[transition-state theory with Eckart tunneling on r2SCAN-D4//ωB97X-D3(BJ)] SiH2ClCH3 + H2 → SiH3Cl + CH4 (gas-phase protonolysis) (remark: the same calculation in ωB97M-V missed its lab check on rates): log10 of the rate constant in cm³ molecule⁻¹ s⁻¹ (100 °C, high-pressure limit) = -48.5, log10 of the rate constant in cm³ molecule⁻¹ s⁻¹ (200 °C, high-pressure limit) = -40.9, log10 of the rate constant in cm³ molecule⁻¹ s⁻¹ (300 °C, high-pressure limit) = -36.0, log10 of the rate constant in cm³ molecule⁻¹ s⁻¹ (400 °C, high-pressure limit) = -32.5
[transition-state theory with Eckart tunneling on r2SCAN-D4//ωB97X-D3(BJ)] metathesis reaction GeH2Cl2 + AlH3 → GeH3Cl + AlH2Cl in the gas phase (remark: not checked against measurements; overstated, as the saddle lies below the reactants): log10 of the rate constant in cm³ molecule⁻¹ s⁻¹ (100 °C, high-pressure limit) = -10.3, log10 of the rate constant in cm³ molecule⁻¹ s⁻¹ (200 °C, high-pressure limit) = -10.8, log10 of the rate constant in cm³ molecule⁻¹ s⁻¹ (300 °C, high-pressure limit) = -11.2, log10 of the rate constant in cm³ molecule⁻¹ s⁻¹ (400 °C, high-pressure limit) = -11.5
[transition-state theory with Eckart tunneling on ωB97M-V//ωB97X-D3(BJ)] metathesis reaction SiH3F + BH3 → SiH4 + BH2F in the gas phase (remark: not checked against measurements): log10 of the rate constant in cm³ molecule⁻¹ s⁻¹ (100 °C, high-pressure limit) = -19.7, log10 of the rate constant in cm³ molecule⁻¹ s⁻¹ (200 °C, high-pressure limit) = -18.2, log10 of the rate constant in cm³ molecule⁻¹ s⁻¹ (300 °C, high-pressure limit) = -17.2, log10 of the rate constant in cm³ molecule⁻¹ s⁻¹ (400 °C, high-pressure limit) = -16.5
[transition-state theory with Eckart tunneling on PW6B95-D3(BJ)//ωB97X-D3(BJ)] bimolecular gas-phase insertion step SiHCl + AlF3 → Al(SiHClF)F2 (remark: the same calculation in ωB97M-V missed its lab check on rates; in ωB97M-V at 300 °C it's limited by collisions, so only an upper bound; overstated, as the saddle lies below the reactants; may be far slower at low pressure): log10 of the rate constant in cm³ molecule⁻¹ s⁻¹ (100 °C, high-pressure limit) = -9.4, log10 of the rate constant in cm³ molecule⁻¹ s⁻¹ (200 °C, high-pressure limit) = -9.4, log10 of the rate constant in cm³ molecule⁻¹ s⁻¹ (300 °C, high-pressure limit) = -9.3, log10 of the rate constant in cm³ molecule⁻¹ s⁻¹ (400 °C, high-pressure limit) = -9.3